compound & space group & method & Re ε$_r$ at 633 nm wavelength & imaginary part of the dielectric function at 633 nm \\
\hline
Cd$_2$OS & P3m1, No. 156 & r2SCAN & 5.3 & 1.7 \\